According to HSE06 on r2SCAN+rVV10 geometries, polar o-HfO2 with 3.12% of the cations replaced by Ca and 1.56% of the O sites left vacant as compensation ((001) layer, 0% biaxial strain, one quasi-random Hf31CaO63 structure, lowest polarization-inversion path found with no constraint on the path, 32 formula units) has a calculated band gap E_g (at the transition state) of 5.29 eV.

At the DD-PBE0 on r2SCAN+rVV10 geometries level, anatase TiO2 with 4 Al for Ti and 4 Ta for Ti in 8 formula units (lowest arrangement found, stress-free, space group P2/c) (remark: not checked against measurements) shows a calculated band gap E_g of 6.28 eV.

At the HSE06 on r2SCAN+rVV10 geometries level, Sr-doped rock-salt MgO (2 Sr replacing Mg in 16 formula units) (one quasi-random cell, stress-free, space group Fmmm) (remark: not checked against measurements) shows a calculated band gap E_g of 5.81 eV.

According to HSE06, Ge-doped monoclinic ZrO2 (P21/c) with 12.5% of the cations substituted and the dopants clustered on neighboring sites (relaxed lattice, Zr28Ge4O64 simulation cell) (remark: not checked against measurements) has a calculated band gap E_g (counting any defect levels) of 5.15 eV.

According to PBEsol, wurtzite GaN with B on 20.8% of the cation sites (stress-free, one quasi-random Ga38B10N48 cell) (remark: the same calculation in HSE06 missed its lab check) has a calculated band gap E_g (counting any defect levels) of 2.18 eV.

At the HSE06 on r2SCAN+rVV10 geometries level, tetragonal (P42/nmc) ZrO2 with Ti on 12.5% of the cation sites (clamped to the polar phase's (001) plane at -2% biaxial strain, in its own lowest orientation, one quasi-random Zr28Ti4O64 cell) (remark: not checked against measurements) shows a calculated band gap E_g (counting any defect levels) of 4.83 eV.

According to HSE06 on r2SCAN+rVV10 geometries, lutetium- and tantalum-codoped Hf0.5Zr0.5O2, space group Pbcn (No. 60), cation-site fractions 6.25% Lu and 6.25% Ta (fully relaxed, single Hf14Zr14Lu2Ta2O64 SQS) (remark: not checked against measurements) has a calculated band gap E_g (counting any defect levels) of 5.82 eV.

According to LDA, Si-doped tetragonal ZrO2 (P42/nmc) with 6.25% of the cation sites substituted (ε_xx = ε_yy = +3% referred to the polar phase's (111) plane, this phase's own lowest-energy orientation, one SQS realization, Zr30Si2O64) (remark: not checked against measurements; the tetragonal cell is distorted, and is tetragonal only on average) has a calculated band gap E_g (counting any defect levels) of 3.89 eV.

According to HSE06 on r2SCAN+rVV10 geometries, rutile TiO2 with 5 Ti replaced by Zr in a supercell of 8 formula units (one quasi-random cell, stress-free, space group Imm2) (remark: not checked against measurements) has a calculated band gap E_g of 4.15 eV.

According to r2SCAN+rVV10, Ti/C co-substituted wurtzite AlN (8.33% of cation sites Ti, 8.33% of anion sites C) (fully relaxed, single Al44Ti4C4N44 SQS) (remark: the same calculation in HSE06 missed its lab check) has a calculated band gap E_g (counting any defect levels) of 3.09 eV.

At the HSE06 on r2SCAN+rVV10 geometries level, Si:HfO2, tetragonal P42/nmc, 6.25% cation-site substitution with 1.56% O-site vacancies that are not charge-compensated (fully relaxed, single Hf30Si2O63 SQS) (remark: not checked against measurements; the tetragonal cell is distorted, and is tetragonal only on average) shows a calculated band gap E_g (counting any defect levels) of 2.53 eV.

According to LDA, rock-salt AlN co-doped with 4.17 at.% Zn and 4.17 at.% Si (cation basis) (fully relaxed, single Al44Zn2Si2N48 SQS) (remark: the same calculation in HSE06 missed its lab check) has a calculated band gap E_g (counting any defect levels) of 3.70 eV.

According to HSE06 on r2SCAN+rVV10 geometries, GaN constrained to the flat-layered hexagonal structure and containing 6.25% Be on a cation basis plus compensating V_N on 2.08% of the N sublattice (fully relaxed, single Ga45Be3N47 SQS) (remark: this method missed its lab check) has a calculated band gap E_g (counting any defect levels) of 1.56 eV.

At the LDA level, monoclinic ZrO2 (P21/c) (epitaxially strained to the (011) plane of the polar phase at -1% biaxial strain, in its own lowest-energy orientation) (remark: not checked against measurements) shows a calculated band gap E_g of 3.88 eV.

According to HSE06 on r2SCAN+rVV10 geometries, Y-doped tetragonal (P42/nmc) Hf0.5Zr0.5O2 with Y on 6.25% of cation sites and compensating vacancies on 1.56% of O sites (ε_xx = ε_yy = -2% referred to the polar phase's (111) plane, this phase's own lowest-energy orientation, one SQS realization, Hf15Zr15Y2O63) (remark: not checked against measurements; the tetragonal cell is distorted, and is tetragonal only on average) has a calculated band gap E_g (counting any defect levels) of 5.82 eV.

At the HSE06 level, Ga/Ta co-substituted ZrO2 (monoclinic, P21/c) with cation fractions of 6.25% and 6.25%, respectively (fully relaxed, single Zr28Ga2Ta2O64 SQS) (remark: not checked against measurements) shows a calculated band gap E_g (counting any defect levels) of 5.20 eV.